Calculated properties

At the PBE level, a neutral Hf-on-Ti antisite defect (site 1 of 2) in HfO8Ti2Zr (Pm, monoclinic) (24 atoms/cell) shows a theoretical largest spacing between adjacent energy levels near the Fermi level of 3.459 eV and a theoretical energy gap between occupied and unoccupied states of 3.459 eV.

At the optB88-vdW level, Cl on the Se site in LaNaOSe (R3m, rhombohedral) (sublattice concentration 1/13) shows a theoretical largest spacing between adjacent energy levels near the Fermi level of 2.032 eV and a theoretical energy gap between occupied and unoccupied states of 0.000 eV.